With PBEsol on HSE06 geometries, we obtain for the Mn–Zn complex (Mn_{Ga}–Zn_{Ga}) in hexagonal GaN (charge +1, spin 1, about Cs symmetry, nucleus: Ga with 4 N at 1.92 to 2.03 Å, 3.2 Å from the atom with the most spin, mean of 2 alike) (remark: the isotropic part lacks core polarization) an isotropic hyperfine parameter a(⁶⁹Ga) of 26.5 MHz and a dipolar hyperfine coupling T(⁶⁹Ga) (A∥ = A_iso + 2T) of 2.54 MHz.